1. clean (110) surface of tungsten, reaction Hf(MeCp)2Me2 → C14H19Hf* + H* (by C-H scission; Hf(MeCp)2Me2 = dimethylbis(methylcyclopentadienyl)hafnium) at a full inhibitor layer of acetylacetone (enol) (bound by Hacac → C5H7O2* + ½ H2; 2.7 per nm²), less one molecule per cell,, 1.48 nm² slab cell, gas phase at 10 Pa: transition-state theory on rev-vdW-DF2//r²SCAN+rVV10 (remark: not checked against measurements; assumes that the H is carried off; with estimated vibrations) log10 of the net rate per site in s⁻¹ at 150 °C, ignoring competing reactions 3.0, log10 of the net rate per site in s⁻¹ at 250 °C, ignoring competing reactions 3.5, log10 of the net rate per site in s⁻¹ at 350 °C, ignoring competing reactions 2.5
2. amorphous HfO<sub>2</sub> surface with an OH density of 6.7 nm⁻², reaction Hf(NEtMe)4 → HfC12H32N4(H)* (in which the surface's O-H bond parts, with what it took from the surface in brackets; Hf(NEtMe)4 = tetrakis(ethylmethylamido)hafnium) at a full inhibitor layer of ethanol (bound by EtOH + OH* → C2H5O* + H2O; 5.9 per nm²), less one molecule per cell,, 1.19 nm² slab cell, gas phase at 10 Pa: transition-state theory on r²SCAN+rVV10 (remark: not checked against measurements; a product has no bond to the surface, and might desorb; an unconfirmed saddle; crowded by its periodic images; one patch of a glass that a learned potential made; the product can fall back, so it assumes a further step that takes 1 s; with estimated vibrations) log10 of the net rate per site in s⁻¹ at 150 °C, ignoring competing reactions -15.3, log10 of the net rate per site in s⁻¹ at 250 °C, ignoring competing reactions -15.9, log10 of the net rate per site in s⁻¹ at 350 °C, ignoring competing reactions -16.3
3. amorphous SiO<sub>2</sub> surface with an OH density of 4.1 nm⁻², reaction [C6H6O3P]* + Ru(tmm)(CO)3 → [C6H6O3P]Ru(tmm)(CO)2* + CO (Ru(tmm)(CO)3 = tricarbonyl(trimethylenemethane)ruthenium) at a full inhibitor layer of phenylphosphonic acid (bound by PhPO3H2 + OH* → PC6H6O3* + H2O; 3.4 per nm²), less one molecule per cell,, 1.45 nm² surface unit cell: rev-vdW-DF2//r²SCAN+rVV10 (remark: not checked against measurements; an unconfirmed saddle; one patch of a glass that a learned potential made; the slab has a lower form) transition-state energy relative to the separated reactants 1.02 eV, reaction barrier from the adsorbed state 1.76 eV
4. bare Cu(111), H2O adsorbed on a full inhibitor layer of thiophene (bound by thiophene → C4H3S* + ½ H2; 4.7 per nm²), 1.48 nm² cell: r²SCAN+rVV10 (remark: includes a rearrangement of the surface; the reference surface relaxed to a lower form) d(H_ads–C_surf), shortest 2.32 angstrom, net Bader charge of the adsorbed molecule -0.04 e
5. clean (100) surface of TiN, reaction [C4H11O3Si]* + Mo(CO)6 → [C4H11O3Si]Mo(CO)5* + CO at a full inhibitor layer of butyltrihydroxysilane (bound by Si(nBu)(OH)3 → SiC4H11O3* + ½ H2; 5.6 per nm²), less one molecule per cell,, 1.78 nm² surface unit cell: r²SCAN+rVV10 (remark: not checked against measurements) reaction energy from the separated reactants to the adsorbed products 1.21 eV
6. clean (0001) surface of ruthenium, reaction HfCp2Me2 → C12H15Hf* + H* (by C-H scission; HfCp2Me2 = bis(cyclopentadienyl)dimethylhafnium) at a full inhibitor layer of acetylacetone (enol) (bound by Hacac → C5H7O2* + ½ H2; 2.5 per nm²), less one molecule per cell,, 1.57 nm² surface unit cell: r²SCAN+rVV10 transition-state Bader charge of the reacting Ru atom 0.07 e, transition-state Bader charge of the reacting C atom -0.27 e, transition-state Bader charge of the reacting H atom -0.02 e